Calculated properties

r2SCAN+DMFT at 600 K with a fixed double counting, paramagnetic, with an assumed rate for phonons run on tetragonal Mn4RuGa5 (space group P4/m) finished: DMFT resistivity at 600 K = 182 μΩ·cm, DFT+DMFT thermopower S(600 K) = -0.8 uV/K
r2SCAN+DMFT at 600 K with a fixed double counting, paramagnetic, with an assumed rate for phonons run on τ-manganese aluminum finished: DMFT resistivity at 600 K = 145 μΩ·cm, DMFT thermopower in the paramagnetic state at 600 K = 0.0 uV/K
r2SCAN+DMFT at 600 K with a fixed double counting, paramagnetic, with an assumed rate for phonons run on monoclinic Fe8Al2Ge (space group C2/m) finished: DMFT resistivity at 600 K = 156 μΩ·cm, DMFT thermopower in the paramagnetic state at 600 K = -8 uV/K
r2SCAN+DMFT at 600 K with a fixed double counting, paramagnetic, with an assumed rate for phonons run on hexagonal ErFe6Sn4Ge2 (space group P6/mmm) finished: DMFT resistivity at 600 K = 152 μΩ·cm